Calculated properties

Ca3Mg3Ag5Au [Cm] was studied in GGA-PBEsol, where its E_f equals -0.32 eV/atom.